Simulation summary

r2SCAN run on K2AgPO4 [I-42m] finished: theoretical lowest direct bandgap = 2.948 eV